Computed values

orthorhombic iridium nickel silicide (IrNiSi₂) in Pmc2₁, #26, (010) facet, 17.9 Å film
functional: DFT-PBE
density of states within about 0.2 eV of the Fermi level: 0.323 states/eV per atom

cubic AuSn₂ intermetallic in Fm-3m, #225, (111) facet, 7.7 Å film
functional: DFT (LDA)
remark: doubtful
density of states within about 0.2 eV of the Fermi level: 0.431 states/eV per atom

orthorhombic hafnium zirconium niobium nitride (HfZrNbN₃) in Imm2, #44, (010) facet, 6.8 Å film
functional: DFT (r2SCAN)
density of states within about 0.2 eV of the Fermi level: 0.330 states/eV per atom

rhombohedral indium metal (In) in R-3m, #166, (0001) facet, 22.7 Å film
functional: DFT-PBEsol
density of states within about 0.2 eV of the Fermi level: 0.512 states/eV per atom

tetragonal Fe₂CoNi intermetallic in P4/mmm, #123, (110) facet, 6.0 Å film
functional: DFT (r2SCAN)
density of states within about 0.2 eV of the Fermi level: 0.639 states/eV per atom
spin polarisation near the Fermi level: -42.60 %
largest spin moment on one atom: 3.084 μB

HgSiN2 in P3m1
functional: DFT (LDA)
remark: doubtful
density of states within about 0.2 eV of the Fermi level: 0.082 states/eV per atom

monoclinic InAlSe₂Te in Cm, #8
functional: DFT (LDA)
density of states within about 0.2 eV of the Fermi level: 0.155 states/eV per atom

CaAg in Cmcm
functional: DFT-PBEsol
density of states within about 0.2 eV of the Fermi level: 0.589 states/eV per atom
mean Fermi velocity: 5.598 10⁵ m/s

Ag2Cu2Al in R3m, (11-20) surface, 5.6 Å film
functional: DFT (r2SCAN)
remark: doubtful
density of states within about 0.2 eV of the Fermi level: 0.362 states/eV per atom

Cu in Fm-3m, (110) surface, 5.1 Å film
functional: DFT-PBEsol
remark: doubtful
density of states within about 0.2 eV of the Fermi level: 0.380 states/eV per atom

Co2Pt3Ni in C2/m, (100) surface, 19.6 Å film
functional: DFT-PBEsol
density of states within about 0.2 eV of the Fermi level: 1.210 states/eV per atom
spin polarisation near the Fermi level: -64.31 %
largest spin moment on one atom: 1.962 μB

L12 Ni3Fe in Pm-3m
functional: DFT-PBE
density of states within about 0.2 eV of the Fermi level: 0.738 states/eV per atom
mean Fermi velocity: 2.995 10⁵ m/s
spin polarisation near the Fermi level: -58.00 %
largest spin moment on one atom: 2.849 μB
experimental value: ordered moment = 2.97 μB (Cu3Au type (L1_2), for Fe, 298 K, neutron diffraction and magnetization)

trigonal Ti₂NbCN₂(10-10) in P-3m1, #164, 10.6 Å film
functional: DFT-PBEsol
density of states within about 0.2 eV of the Fermi level: 0.428 states/eV per atom

rhombohedral iron palladium (FePd) in R-3m, #166
functional: DFT-PBE
density of states within about 0.2 eV of the Fermi level: 0.855 states/eV per atom
mean Fermi velocity: 3.913 10⁵ m/s
spin polarisation near the Fermi level: -68.13 %
largest spin moment on one atom: 2.907 μB
experimental value: FePd (P4/mmm): ordered moment = 2.9 μB (for Fe, neutron diffraction)

monoclinic ordered Hf₀.₅Ti₀.₅GeSi(100) in C2, #5, 8.8 Å film
functional: DFT (r2SCAN)
density of states within about 0.2 eV of the Fermi level: 0.447 states/eV per atom

AuCu3-type ScIn3 in Pm-3m, (111) surface, 7.7 Å film
functional: DFT-PBEsol
density of states within about 0.2 eV of the Fermi level: 0.674 states/eV per atom

cubic MoAl₁₂ intermetallic in Im-3, #204, (001) facet, 7.5 Å film
functional: DFT (LDA)
density of states within about 0.2 eV of the Fermi level: 0.388 states/eV per atom

Fe₃Ni₂ intermetallic, (001) surface slab, about 13 Å thick ({100} on the underlying tetragonal axes)
functional: DFT-PBEsol
density of states within about 0.2 eV of the Fermi level: 0.927 states/eV per atom
spin polarisation near the Fermi level: -54.01 %
largest spin moment on one atom: 2.606 μB

tetragonal Fe₃MnPtNi intermetallic in P4mm, #99
functional: DFT-PBEsol
remark: doubtful
density of states within about 0.2 eV of the Fermi level: 0.871 states/eV per atom
spin polarisation near the Fermi level: -3.57 %
largest spin moment on one atom: 2.624 μB

monoclinic titanium tin selenide (TiSnSe₄) in P2/m, #10, two-dimensional (2D) nanosheet, 2 layers
functional: r²SCAN+rVV10
density of states within about 0.2 eV of the Fermi level: 0.193 states/eV per atom

monoclinic tantalum molybdenum oxide (TaMoO₄) in Pm, #6
functional: rSCAN
density of states within about 0.2 eV of the Fermi level: 0.293 states/eV per atom

orthorhombic AuCuSn₂ intermetallic in Pnnm, #58, (001) facet, 6.4 Å film
functional: DFT-PBEsol
density of states within about 0.2 eV of the Fermi level: 0.660 states/eV per atom

monoclinic iron nickel boride (FeNiB₂) in P2₁/m, #11, (010) facet, 4.5 Å film
functional: DFT (LDA)
remark: doubtful
density of states within about 0.2 eV of the Fermi level: 0.657 states/eV per atom

CrB-type calcium monosilicide(001), 5.8 Å film
functional: DFT-PBEsol
density of states within about 0.2 eV of the Fermi level: 1.089 states/eV per atom